DFT results

Task: estimate the HSE06 result for CuAg3Cd2Ge2Te8 (C2) (remark: doubtful: it includes the strain energy of another functional's geometry).
Answer: ΔH_mix relative to Cu2CdGeTe4 (I-42m) and Ag2CdGeTe4 (I-42m) 2.873 meV per atom

Task: estimate the optB86b-vdW result for a (100) slab of YAu2Ga2 (P4/nmm, No. 129) (10.6 Å thick) (remark: doubtful: it includes the strain energy of another functional's geometry).
Answer: surface energy 1.20 J/m^2

Task: estimate the BEEF-vdW result for the neutral v_Al defect (site 1 of 2) in V12Al3Sn (Pmmm, No. 47) (32-atom supercell).
Answer: electronic density of states near the Fermi level (within about 0.4 eV) 1.340 states/eV per atom

Task: estimate the r2SCAN+rVV10 result for the Ra_Cs defect (10-fold site) in Cs3MnI5 (I4/mcm, No. 140) (sublattice concentration 1/12).
Answer: theoretical widest band gap in the vicinity of the Fermi level 3.136 eV and theoretical ε(lowest unoccupied) − ε(highest occupied) 0.000 eV